First-principles data

| Compound | Case | Method | Remark | Monolayer C11^2D [N/m] | Monolayer C12^2D [N/m] |
|---|---|---|---|---|---|
| bilayer of GaSe-type GaInSe2 (Se-Ga-In-Se from the bottom) on GaSe-type GaInSe2 (Se-In-Ga-Se from the bottom) sliding from AbbA BccB to AbbA CaaC stacking | stacking sequence read from the bottom up, capital letters denote anions | LDA | not checked against measurements | 66.6 | 17.5 |